| Compound | System | Method | Remark | Base-10 logarithm of the uptake rate on W(110) relative to Si3N4 at 250 °C | Base-10 logarithm of the uptake rate on W(110) relative to Si3N4 at 400 °C | Base-10 logarithm of the uptake rate on W(110) relative to Si3N4 at 550 °C |
|---|---|---|---|---|---|---|
| bare W(110) versus amorphous Si3N4 with 4.3 NH2 and 4.3 NH per nm² | initial uptake of TaCl5 after the inhibitor aniline (100 Pa; a layer with a one-molecule gap in each cell wherever it stays), precursor at 10 Pa | transition-state theory on optB88-vdW//r2SCAN+rVV10 (no better than guessing on published processes) | r2SCAN+rVV10 missed its lab check on sticking probabilities; first steps on ideal surfaces, not a film's selectivity; one patch of a glass that a learned potential made; the slab has a lower form; this approach missed its lab check on selectivity; uptake on W(110) may be too high | 0.0 | 0.0 | 0.1 |